[LAK on r2SCAN geometries] a-InGaZnO4 cooled at a rate of 270 × 10¹² K/s, O atom (bonded to 3 In and 1 Ga at 1.87 to 2.33 Å), defect-free, quenched sample 3 (remark: such values missed their lab check; a learned potential made the glass): ¹⁷O QCC (C_Q) = 2.53 MHz
[optB88-vdW//r2SCAN+rVV10] amorphous SiO2 surface bearing 4.1 OH groups per nm², reaction [C5H9O2]* + Ru(tmm)(CO)3 → [C5H9O2]Ru(tmm)(CO)2* + CO (Ru(tmm)(CO)3 = tricarbonyl(trimethylenemethane)ruthenium) at a full inhibitor layer of pivalic acid (bound by tBuCOOH + OH* → C5H9O2* + H2O; 2.8 per nm²), 1.45 nm² cell (remark: not checked against measurements; an unconfirmed saddle; one patch of a glass that a learned potential made; the slab has a lower form): TS energy relative to separated reactants = 1.16 eV, activation energy from the adsorbed state = 2.04 eV